Compound & Symmetry & System & Functional & Remark & Defect formation energy [eV] \\
\hline
PdZn3 & I4/mmm & neutral Zn-on-Pd antisite, 36-atom cell, Zn-rich & r²SCAN+D3(BJ) & - & 0.03 \\
Cs$_2$Mn$_3$Se$_4$ & Ibam, #72 & neutral Mn interstitial, 36-site supercell, all Δμ = 0 relative to the elemental phases & DFT-LDA & not the ground state; doubtful: it includes the strain energy of another functional's geometry & 1.40 \\